DFT results

Task: estimate the r2SCAN+rVV10 on rev-vdW-DF2 geometries result for an ordered monolayer of the phosphonic acid C11H23O3P (R-PO(OH)2 → RPO3H* + ½ H2, R = undec-10-enyl) on bare Co(0001) (3.81 molecules per nm², 1 per cell) (remark: not checked against measurements; uncertain by about 0.2 μB).
Answer: adsorption-induced change in the spin magnetic moment of the ferromagnetic slab 0.4 μB per molecule

Q: What does BEEF-vdW on rev-vdW-DF2 geometries give for an ordered monolayer of the thiol C2H6S (R-SH → RS* + ½ H2, R = ethyl) on bare Ni(111) surface (molecules packed at 5.5 per nm², 2 to a cell) (remark: not checked against measurements; uncertain by about 0.2 μB)?
A: The adsorption-induced change in the spin magnetic moment of the ferromagnetic slab is -0.3 μB per molecule.